DFT results

PBEsol+DMFT predicts that V$_2$NbTaC$_3$ in R3m, No. 160 has a largest paramagnetic-state d-shell local moment at long times of 0.160 μB, a largest equal-time local magnetic moment of any d shell of 1.762 μB and a quasiparticle mass enhancement factor m*/m$_b$ of 1.132.